DFT results

Task: estimate the r2SCAN+U result for O7W2Y2 in C2/m.
Answer: lowest optic-mode frequency ω_opt,min 78 cm^-1

Task: estimate the r2SCAN+U result for Ca3FeGe2O8 in Pmc21.
Answer: lowest optic-mode frequency ω_opt,min 51 cm^-1

Task: estimate the r2SCAN+U result for Ag2MnO7V2 in P-421m.
Answer: lowest optic-mode frequency ω_opt,min -15 cm^-1

Q: What does r2SCAN+U give for MgMnO3 ilmenite?
A: The lowest optic-mode frequency ω_opt,min is 261 cm^-1.